Formula; Space group; System; Functional; Result
magnesium orthosilicate; P-3m1, No. 164; Rh substitutional on Mg (site 1 of 2), site fraction 1/12; SCAN+rVV10; "total spin magnetic moment of the cell 1 μ_B; maximum site-projected spin moment 0.894 μ_B"
magnesium boron nitride; P6₃/m, No. 176; (0001) surface plane, thickness t = 11.2 Å; DFT-PBEsol; ionization potential 4.88 eV